Calculated properties

We ran r2SCAN with the coupling to phonons on Ti2NbC2N (P-3m1) (spin-orbit: if heavy) and found that its Sommerfeld constant from r2SCAN with any spin-orbit coupling correction included is 7.38 mJ/(mol K²). We ran DFT (r2SCAN) on LiSi3B (Pnma) and found that its formation energy per atom is 0.01 eV atom⁻¹.